DFT results

LiCu$_2$VO$_4$ (space group I-42m, tetragonal); DFT-HSE06; calculated band gap: 2.19 eV
Li$_2$Ag$_2$Sn (space group R-3m, rhombohedral); DFT-r2SCAN; calculated band gap: 0.00 eV
K2GeBr6 (space group Fm-3m); DFT-HSE06; calculated band gap: 1.63 eV
LiMnAs (space group P4/nmm, tetragonal); DFT-HSE06; calculated band gap: 1.37 eV
TlCuCdSe$_2$ (space group I-4m2, tetragonal); DFT-r2SCAN; calculated band gap: 0.99 eV
LiBeP (space group P4/nmm, tetragonal); DFT-HSE06; calculated band gap: 1.76 eV
Li$_3$Mg$_4$TaO$_8$ (space group Cm, monoclinic); DFT-r2SCAN; calculated band gap: 3.57 eV
TlAcTe$_2$ (space group P4/mmm, tetragonal); r²SCAN+rVV10; calculated band gap: 0.00 eV
ZnBe2I4Br2 (space group P-4n2); r²SCAN+rVV10; calculated band gap: 3.76 eV
TlWO$_3$ (space group Pm-3m, cubic); DFT-r2SCAN; calculated band gap: 0.00 eV
Si2(OH)3F5 (space group P1); r²SCAN+rVV10; calculated band gap: 7.18 eV
AgHg$_2$Te$_2$I (space group Imm2, orthorhombic); HSE06+D3; calculated band gap: 0.66 eV
Au$_2$Se (space group R-3m, rhombohedral); DFT-HSE06; calculated band gap: 1.92 eV
LiSbO$_3$ (space group C2/m, monoclinic); DFT-HSE06; calculated band gap: 4.71 eV
Mn3As2 (space group P21/m); DFT-HSE06; calculated band gap: 1.07 eV
Te$_2$SO$_7$ (space group Pmn2$_1$, orthorhombic); r²SCAN+D4; calculated band gap: 4.08 eV